First-principles data

Fe₃GeMn₂ (P6₃/mmc, hexagonal), (101̄0)-oriented surface by r2SCAN -> surface energy per unit area 1.73 J m⁻²